Computed values

With r2SCAN, we obtain for a Zn atom (bonded to 5 O; 3.05 Å from the defect) at interstitial H (charge -1; as H on metal; nearest metals Zn at 1.7 Å, In at 1.8 Å, Ga at 2.9 Å, Zn at 3.0 Å and In at 3.2 Å) in amorphous form of InGaZnO4 (remark: such values missed their lab check; a learned potential made the glass; usually not the lowest form at this charge; includes a lasting rearrangement of the glass) a ⁶⁷Zn quadrupole coupling constant (C_Q) of 15.3 MHz and a quadrupolar asymmetry parameter η_Q of 0.38.

With optB88-vdW//r²SCAN+rVV10, we obtain for bis(cyclopentadienyl)dimethylhafnium adsorbed on a full inhibitor layer of acetylacetone (enol) (bound by Hacac → C5H7O2* + ½ H2; 2.7 per nm²) on clean (110) facet of W (surface cell area 1.48 nm²) (remark: not checked against measurements) a ΔE_ads for the molecularly adsorbed state (negative = stable) of -0.80 eV.

Calculations on one excess Co atom in hydrogenated a-SiCN at 39 at.% H (charge state 0, averaged over cells) with PBEsol on r²SCAN geometries (remark: not checked against measurements; the glass is a bond-switching model) yield a barrier to diffuse 10 Å from its lowest-energy site of 1.72 eV.

With r²SCAN+rVV10, we obtain for the reaction O-SiH(NMe2)2* + NH3 → O-SiH(NH2)(NMe2)* + HNMe2 (co-reactant's ligand exchange; following O-H* + SiH(NMe2)3 → O-SiH(NMe2)2* + HNMe2; the grafted Si is bonded to one O of the surface) on OH-terminated α-cristobalite SiO2(101), 4.9 single SiOH/nm² (1.63 nm² supercell) a formed Si-N bond length in the final state (FS) of 1.74 Å and a formed H-O bond length in the final state (FS) of 0.96 Å.

Calculations on gaseous RhF2(OH)⁻ (doublet, anion of: difluoro(hydroxo)rhodium) with ωB97X-D3(BJ) yield a zero-point energy correction of 0.458 eV, a lowest normal-mode frequency (harmonic) of 132 cm-1 and a harmonic wavenumber of the highest-frequency mode of 3811 cm-1.

With r²SCAN+rVV10//rev-vdW-DF2, we obtain for the Al(CH3CH(CH2)CH3)2F surface species on the Al-terminated (110) facet of Al3Ta (remark: the same calculation in rev-vdW-DF2 missed its lab check on binding energies) a G_ads (harmonic), 10 Pa, 200 °C of -0.67 eV, a G_ads (harmonic), 10 Pa, 300 °C of -0.36 eV and a G_ads (harmonic), 10 Pa, 400 °C of -0.05 eV.

With r2SCAN, we obtain for an O atom (bonded to 1 In, 1 Ga and 1 Zn at 1.81 to 2.15 Å) in non-crystalline In–Ga–Zn oxide with [In]:[Ga]:[Zn] = 1:1:4 (non-defective cell, melt-quench realization 3) (remark: such values missed their lab check; a learned potential made the glass) an electric quadrupole coupling constant C_Q of the O-17 nucleus of 4.75 MHz and a quadrupolar asymmetry parameter η_Q of 0.58.

With rev-vdW-DF2, we obtain for CH3CH(CH3)N adspecies on the Si termination of CoSi2(111) a closest N(ads)–Si(surf) contact of 1.71 Å, a closest N(ads)–Co(surf) contact of 1.88 Å, an adsorbate C–C bond length of 1.53 Å and a d_C–N of the adsorbed species of 1.45 Å.

With RPBE on rescaled PBEsol geometries, we obtain for the open ledge with line direction [11-2] on the (111)-oriented surface of Ir (Fm-3m) (obtained from the unreconstructed stepped (354) surface with single-layer steps and 10.8 Å terraces) (remark: such dipoles came out smaller than the few measured ones) a step-induced dipole moment μ per edge repeat (μ > 0 lowers the work function) of 0.223 D.

With r2SCAN, we obtain for Al on Zr's site next to interstitial H in HfZrO4 (Pc) (an ordered alloy, in its lowest form at each charge) (remark: not checked against measurements) a lowest principal value of the force dipole tensor at defect charge q = -2, Fermi level at the top of the valence band (positive when it dilates the crystal) of -4.8 eV, an intermediate principal value of the force dipole tensor (elastic dipole, positive for dilation of the crystal) in the -2 charge state, E_F at the valence band top of -2.2 eV and a maximum principal elastic dipole, charge -2, E_F − E_VBM = 0 (positive for expansion) of 11.4 eV.

Calculations on the Te_C defect in 3C-SiC (F-43m) (charge state +2) with PBEsol yield a separation between the tellurium atom and each of its 4 nearest silicon atoms of 2.34 Å and a radial force constant k_r between Te and each of its 4 nearest Si neighbours of 14.8 eV/Å².

With LDA, we obtain for La-doped wurtzite Al0.75Sc0.25N with La on 8.33% of cation sites ((0001)-oriented film at +3% biaxial strain, single Al32Sc12La4N48 special quasirandom structure) (remark: the same calculation in r2SCAN+rVV10 missed its lab check) a k_t² of 32.5 %.

With transition-state theory on optB88-vdW//r²SCAN+rVV10, we obtain for tetrakis(dimethylamido)titanium adsorbed on amorphous Al2O3 surface bearing 7.2 OH groups per nm² (A = 1.11 nm², P = 10 Pa) (remark: not checked against measurements; one patch of a glass that a learned potential made; the slab has a lower form) a log₁₀ of the equilibrium fractional surface coverage of the undissociated molecule at 250 °C, reactions excluded of -3.2.

With HSE06 on r²SCAN+rVV10 geometries, we obtain for o-HfO2 (Pca2₁, polar) ((111)-oriented film under +3% epitaxial (biaxial) strain, coherent switching by the shift-across (SA) path through Pbcm) a calculated VBM–CBM gap (at the transition state) of 5.72 eV.

Calculations on gaseous BMeBr2 (name: dibromo(methyl)borane) with ωB97X-D3(BJ) yield a B partial atomic charge (Hirshfeld) of 0.14 e, a total Hirshfeld charge of the methyl group of -0.03 e and a Hirshfeld charge per Br atom of -0.05 e.

Calculations on the dissociative attachment process e + MoH2Cl2 → H + MoHCl2⁻ in the gas phase with ωB97M-V//ωB97X-D3(BJ) (remark: not checked against measurements) yield a 0 K thermochemical limit for the reaction of 0.01 eV.